Calculated properties

RPBE gives diffusion of the pair of substitutional C and a vacancy on Si sites along the Σ11 (113)[1-10] symmetric tilt grain boundary in fluorite CoSi2 (remark: not checked against measurements) a defect segregation energy with respect to bulk CoSi<sub>2</sub> (negative = bound) of -1.82 eV.